DFT results

niobium arsenide (I4₁md), substrate-free layer, 4.12 nm thick, parallel to the (001) plane, 28 atomic layers, unlike faces with the top one Nb-terminated by r2SCAN meta-GGA (remark: magnetic here, unlike the bulk, perhaps spuriously) → relaxed interlayer distance between layers 1 and 2 from the top 0.762 Å, relaxed interlayer distance between layers 2 and 3 from the top 2.012 Å, relaxed interlayer distance between layers 3 and 4 from the top 0.981 Å